First-principles data

[r²SCAN0] Al3P2Bi (P-4m2, tetragonal): calculated minimum direct band gap = 1.608 eV